Calculated properties

## Ir(111)-(2×2) with 0.25 ML of O in fcc sites, Ir atom (bonded to H and 9 C) of intact adsorbed (1,3-cyclohexadiene)(methylcyclopentadienyl)iridium, surface concentration Γ = 0.98 nm⁻²
r2SCAN+rVV10 results
interatomic distance between bonded Ir and H atoms: 1.90 angstrom
d<sub>min</sub>(Ir–C): 2.11 angstrom
longest Ir–C bond: 2.31 angstrom
height z (z = 0 at the top heavy atom of the adsorbate-free surface): 2.9 angstrom